Simulation summary

cubic SnCd7 (space group Fm-3m, cubic) by HSE12 → lowest zone-centre optic mode frequency (negative when imaginary) 40.06 cm⁻¹